First-principles data

Sc4GaSeS2 in P2/m
functional: DFT-LDA
remark: doubtful: it includes the strain energy of another functional's geometry
ΔE_f: -1.62 eV per atom

RuGaF6 in R-3
functional: r2SCAN-L
remark: doubtful: it includes the strain energy of another functional's geometry
ΔE_f: -2.22 eV per atom

AgCu3Al3 in I4mm
functional: BLYP
remark: doubtful: it includes the strain energy of another functional's geometry
ΔE_f: -0.07 eV per atom

Cd₄Hg₃S₆Se in R3m, #160
functional: PET-OMat-S (machine-learned potential)
ΔE_f: -0.42 eV per atom

KCdFBrCl in Cm
functional: r2SCAN meta-GGA
ΔE_f: -1.98 eV per atom

BaZnCu₂P₂ in P3̄m1, #164
functional: rSCAN
remark: doubtful: it includes the strain energy of another functional's geometry
ΔE_f: -0.49 eV per atom

MgBeSnPbAs₄ in C2, #5
functional: r2SCAN meta-GGA
ΔE_f: -0.25 eV per atom

barium thioaluminate in I422, #97
functional: DFT (PBEsol)
ΔE_f: -1.51 eV per atom

Sn₄Ge₂Se₃Te₃ in P2/m, #10
functional: DFT-LDA
ΔE_f: -0.23 eV per atom

TiMoMn₄ in F4̄3m, #216
functional: vdW-DF-cx
remark: doubtful: it includes the strain energy of another functional's geometry
ΔE_f: -0.19 eV per atom

Ni₂Rh₂Al₅Si₃ in Fmm2, #42
functional: rMS-RPBEl
remark: doubtful: it includes the strain energy of another functional's geometry
ΔE_f: -0.55 eV per atom

AlPSiS in P3m1
functional: RPA@r2SCAN
ΔE_f: -0.69 eV per atom